r²SCAN+rVV10 run on hydroxylated α-cristobalite SiO2(101) surface with a single-silanol density of 4.9 OH/nm², etch step (*CH2)(*O)2SiF + H(g) → (*O)2SiF• + *CH3 (H• breaking the Si-C back bond, from the C side; CH2 in place of one of the site's O neighbours), periodic surface cell, 1.63 nm² in area (remark: this method missed its lab check on barriers; semilocal DFT tends to lower or remove radicals' barriers; the product probably lies well above its usual form) finished: energy barrier for the back reaction = 1.12 eV
LC-ωPBE run on a Si dangling bond (backed by two Si and one O) near the interface of HfO2/SiO2 on Si(001), 0.5 Å into the Si from interface 4, the lower (001) face of Si against SiO2, total charge 0, reaction: Si• + H2O → Si-OH + H (remark: one path at one site in one model; the released atom ends up bonded, not free; not checked against measurements) finished: barrier height for the reverse reaction = 1.85 eV
HISS run on O vacancy near an interface of the Hf0.5Zr0.5O2/SiO2/Si(001) stack, 0.1 Å into the amorphous SiO2 from interface 2, the first interface of SiO2 with Hf0.5Zr0.5O2, total charge +1, reaction: H in the O vacancy → the vacancy + H on a nearby anion (remark: one path at one site in one model; the products have a lower arrangement; not checked against measurements) finished: barrier height for the reverse reaction = 0.19 eV, energy difference between final and initial states, E_f − E_i = 2.17 eV
HSE06-D3(BJ)//r²SCAN+rVV10 with a CCSD(T) cluster correction run on Si(110) surface with its remaining dangling bonds terminated by H, reaction SiH3* + H* → SiH2* + H2(g) (elimination from an adsorbed fragment; the group's H leaves with the other site's H) at two bonded surface atoms (Ge-SiH3 and Ge-H), slab model with a 1.25 nm² lateral cell (remark: not checked against measurements; may be too high, as the path was followed without spin; the path's product lies well above the lowest) finished: reverse barrier from the adsorbed products = 0.38 eV
HSE06-D3(BJ)//r²SCAN+rVV10 with a ωB97M-V cluster correction run on β-Si3N4(0001) surface with 6.0 OH groups and 6.0 NH groups per nm², etch step (*N)2(*NH)SiF + H2O(g) → (*N)(*NH)SiF(OH) + *NH (H2O breaking the Si-N back bond (to *N)), simulation box with 1.50 nm² in-plane area (remark: r2SCAN+rVV10 missed its lab check on barriers; a higher saddle may lie on the way; the saddle covers only a later part of the step; the saddle covers only part of the step; the saddle may be that of another motion; the surface is metastable, as it has a lower form) finished: energy barrier for the reverse reaction = 0.89 eV
r²SCAN+rVV10 run on O₂Si≡Si• centre near the SiO2/Si(001) interface, model 2, 0.9 Å into the amorphous SiO2 from interface 1, total charge 0, reaction: Si• + H2O → Si-OH + H (remark: one path at one site in one model; the bonds that change differ from those named; not checked against measurements) finished: barrier height for the reverse reaction = 0.53 eV
LC-ωPBE run on threefold-coordinated Si with two C and one N neighbours and an unpaired dangling bond, near the nitrided SiO₂/4H-SiC(112̄0) interface, 0.6 Å into the 4H-SiC from interface 1, total charge 0, reaction: Si• + HCl → Si-Cl + H (remark: one path at one site in one model; the products have a lower arrangement; not checked against measurements) finished: barrier height for the reverse reaction = 0.42 eV
HISS run on interface-adjacent O vacancy for o-Hf0.5Zr0.5O2(100) on a-Al2O3, 0.0 Å into the amorphous Al2O3 from interface 1, total charge 0, reaction: among the atoms of the O vacancy + H2, a step that breaks Al-H and Al-H and forms Zr-H and Hf-H (remark: one path at one site in one model; a more direct path may be much lower; a higher saddle may be missing; more than one step, with one saddle converged; the products have a lower arrangement; not checked against measurements) finished: barrier height for the reverse reaction = 1.01 eV
rev-vdW-DF2//r²SCAN+rVV10 run on adsorbate-free NiSi(010) (space group Pnma, shortest lattice parameter b), etch step CCl4(g) → CCl2 (on 2 Ni) + 2 Cl (each on 1 Si), where the CCl2 is held only through its Cl, with no bond from its C to the surface (CCl4 breaking its C-Cl bond), periodic surface cell, 1.13 nm² in area (remark: not checked against measurements; a far lower form of the product probably exists; a structure isn't fully relaxed; the surface is metastable, as it has a lower form) finished: energy barrier for the back reaction = 1.46 eV
HSE06-D3(BJ)//r²SCAN+rVV10 run on fluorinated α-Al2O3(1-102), with 8.2 terminal F and 8.2 bridging F per nm², etch step *AlF3 + HCl(g) → *AlF3-Cl + H (on 1 O) (HCl splitting its H-Cl bond), simulation box with 1.22 nm² in-plane area (remark: not checked against measurements; a higher saddle may lie on the way; a lower path may exist; a surface atom is also pulled from its site; other bonds change too; the product isn't quite the equation's; the saddle covers only a later part of the step; the saddle covers only part of the step; the surface is metastable, as it has a lower form) finished: energy barrier for the reverse reaction = 3.12 eV
HSE06-D3(BJ)//r²SCAN+rVV10 run on monoclinic HfO2(001) after amination, with 3.8 bridging NH2 and 3.8 bridging OH per nm², etch step *Hf + *OH + HI(g) → *Hf-I + H2O(g) (HI turning OH into H2O), periodic surface cell, 1.06 nm² in area (remark: not checked against measurements; other bonds change too; the surface is metastable, as it has a lower form) finished: reverse barrier from the adsorbed products = 1.41 eV, E_a,overall (largest rise from any state to a later one, incl. desorption) = 2.23 eV
rev-vdW-DF2//r²SCAN+rVV10 run on amorphous InGaZnO4 with 6.9 OH per nm², etch step *In + *OH + HF(g) + H2O(g) → *In-F + H2O(g) + H2O(g) (HF turning OH into H2O, with H2O as the proton's relay, with its F going to In), 1.16 nm² cell (remark: not checked against measurements; a barrierless path may exist; a higher saddle may lie on the way; one patch of a glass that a learned potential made; the saddle covers only a later part of the step; the saddle covers only part of the step; the surface is metastable, as it has a lower form) finished: reverse barrier from the adsorbed products = 0.10 eV
r²SCAN+rVV10 run on W(110) with 3.5 Cl per nm² on its terrace, etch step *WCl3 + *Cl → WCl4(g) (the W is an adatom, and takes Cl from the terrace), 1.13 nm² cell (remark: not checked against measurements; a higher saddle may lie on the way; a structure isn't fully relaxed) finished: reverse barrier from the adsorbed products = 0.14 eV
HISS run on O vacancy near the amorphous Al2O3/β-Ga2O3(-201) interface, 1.1 Å into the β-Ga2O3 from interface 1, total charge +2, reaction: H in the O vacancy + H on a nearby anion → the vacancy + H2 (remark: one path at one site in one model; not checked against measurements) finished: barrier height for the reverse reaction = 0.28 eV
HSE06-D3(BJ)//r²SCAN+rVV10 run on hydroxylated wurtzite ZnO(0001), with 5.6 bridging OH per nm², etch step *Zn + *OH + HF(g) → *Zn-F + H2O(g) (HF turning OH into H2O), 1.08 nm² cell (remark: not checked against measurements; a higher saddle may lie on the way; the polar slab has an unscreened field; the product is barely a minimum; the saddle covers only a later part of the step; the saddle covers only part of the step) finished: reverse barrier from the adsorbed products = 0.00 eV
HISS run on silicon dangling bond back-bonded to three silicon atoms near the interface of HfO2 with Si(001), 0.7 Å into the Si from interface 2, the lower (001) face of Si against HfO2, total charge +1, reaction: Si-H → bare Si + H in a nearby bond (remark: one path at one site in one model; the atom ends bonded to another, not bare; the products have a lower arrangement; a carrier stays in the bands, so the reacting atoms have another charge; the same calculation in HSE06 missed its lab check) finished: barrier height for the reverse reaction = 0.66 eV, energy difference between final and initial states, E_f − E_i = 1.48 eV
DFT-HSE06 run on model 2 of the a-SiO2/a-InGaZnO4 interface with a nearby oxygen vacancy, 0.5 Å into the amorphous SiO2 from interface 2, total charge +2, reaction: H in the O vacancy + H on a nearby anion → the vacancy + H2 (remark: one path at one site in one model; not checked against measurements) finished: barrier height for the reverse reaction = 0.58 eV
HISS run on an O vacancy near the interface of amorphous Al2O3 on bixbyite In2O3(001), 4.7 Å into the bixbyite In2O3 from interface 1, total charge 0, reaction: the O vacancy + H2 → 2 H on its cations (remark: one path at one site in one model; an end point may not be fully relaxed; not checked against measurements) finished: barrier height for the reverse reaction = 1.63 eV
HSE06-D3(BJ)//r²SCAN+rVV10 run on clean Si(001)-(2×1) surface with rebonded SB step edges, reaction PH3(g) → PH2* + H* (dissociative adsorption) at the two atoms of the upper terrace's last dimer (bare Si and bare Si), slab model with a 4.73 nm² lateral cell (remark: r2SCAN+rVV10 missed its lab check on barriers; a bare dimer is flat rather than buckled in some state; a structure isn't fully relaxed; other bonds change too; the steps were kept buckled, though a level form with spins is lower in some methods) finished: activation energy for the back reaction = 1.78 eV
r²SCAN+rVV10 run on Si dangling bond backed by three Si atoms near the interface of SiO2 on Si0.75Ge0.25(001) under strain to Si, 0.8 Å into the Si0.75Ge0.25 from interface 2, total charge 0, reaction: Si• + HF → Si-F + H (remark: one path at one site in one model; the released atom ends up bonded, not free; the products have a lower arrangement; not checked against measurements) finished: barrier height for the reverse reaction = 1.38 eV, energy difference between final and initial states, E_f − E_i = -0.34 eV
r²SCAN+rVV10 run on an N dangling bond (backed by three Si) near the interface of Si3N4 on Si(111), 5.2 Å into the amorphous Si3N4 from interface 1, total charge 0, reaction: N• + H2 → N-H + H (remark: one path at one site in one model; not checked against measurements) finished: barrier height for the reverse reaction = 0.20 eV
HSE06-D3(BJ)//r²SCAN+rVV10 run on 4H-SiC(0001), with one OH on each top Si atom, reaction O-H* + Hf(NMe2)4 → O-Hf(NMe2)3* + HNMe2 (first ligand exchange), slab model with a 0.98 nm² lateral cell (remark: r2SCAN+rVV10 missed its lab check on barriers; a barrierless path may exist; a lower path may exist; on the hexagonally stacked one of this polytype's two terraces; other bonds change too) finished: reverse barrier from the adsorbed products = 1.21 eV
HSE06-D3(BJ)//r²SCAN+rVV10 run on otherwise hydrogen-terminated Ge(001) 2x1 surface, reaction GeH3* + H* → GeH2* + H2(g) (elimination from an adsorbed fragment; the group's H leaves with the other site's H) at the two atoms of one dimer (Ge-GeH3 and Ge-H), slab model with a 2.56 nm² lateral cell (remark: not checked against measurements; a lower path may exist; may be too high, as the path was followed without spin; the path's product lies well above the lowest) finished: reverse barrier from the adsorbed products = 0.40 eV
rev-vdW-DF2//r²SCAN+rVV10 run on Ru(0001) with 1.0×10¹⁴ F/cm² on its terrace, etch step *RuF4 + *F → RuF5(g) (the Ru is an adatom, and takes F from the terrace), periodic surface cell, 1.01 nm² in area (remark: not checked against measurements; other bonds change too) finished: reverse barrier from the adsorbed products = 0.77 eV